Simulation summary

Compound & Symmetry & Case & Method & Result & measured \\
\hline
NaBeSb & P6$_{3}$/mmc, hexagonal & temperature: 900, bands: hse06, carriers: holes, doping: 19 & phonons at Γ and the response to a field (r2SCAN+rVV10) & static permittivity entered in the AMSET transport calculation 12.4; effective polar optical phonon energy 24 meV & - \\
lithium tetracyanoborate & P$\bar{4}$3m, cubic & - & r2SCAN+rVV10 & mean atomic volume 16.3 Å³ per atom & - \\
Y$_{3}$Cu$_{2}$Ga & Cmcm, orthorhombic & - & r2SCAN & formation energy from the elements -0.38 eV atom⁻¹ & - \\
Hg$_{2}$ZnTe$_{3}$ & Cc, monoclinic & - & r2SCAN+rVV10 & r2SCAN Boltzmann-transport lattice thermal conductivity κ$_{l}$ along the best-conducting direction at 300 K 0.64 W/(m·K) & - \\
Heusler Pd2MnAl & Fm-3m & - & r2SCAN & modulus of elasticity in shear 42 GPa; Young's modulus E 115 GPa & - \\
BeZnSi$_{2}$As$_{4}$ & I$\bar{4}$, tetragonal & - & a model fitted to full electron-phonon transport (PBEsol, on bands fitted to HSE06's, with spin-orbit coupling) & highest direction-averaged electron power factor (PF), modelled by a fit to full matrix elements 46 μW/(cm K²) & - \\
CaCuGe & P$\bar{6}$m2, hexagonal & - & r2SCAN & bulk modulus B$_{0}$ 56 GPa & - \\
B1 yttrium mononitride & - & - & r2SCAN & density 5.83 g cm⁻³; formation energy ΔE$_{cp}$ relative to the most competing phases -334 meV per atom; cohesive energy E$_{c}$ 6.41 eV atom⁻¹ & density 5.89 g/cm³ (X-ray density), cohesive energy 1197 kJ/mol (heats of formation) \\